First-principles data

| Crystal | Symmetry | Theory | Result |
|---|---|---|---|
| Cs2CoSiO4 | Cmc21 | r²SCAN+U, with HSE06's ε∞ | frequency of the highest optical mode at the Γ point (LO–TO splitting included) 973 1/cm |
| Pr$_{4}$N$_{3}$(01$\bar{1}$5) | #166 | PBEsol | surface energy per unit area 0.97 J m-2 |